Computed values

| Compound | Symmetry | Theory | Result |
|---|---|---|---|
| Ba5CdSb2 | I4/mcm, tetragonal | r2SCAN+rVV10 | ΔEf -0.88 eV atom⁻¹ |
| FeP4Ru | P21/c, monoclinic | HSE | calculated Eg^dir 1.75 eV |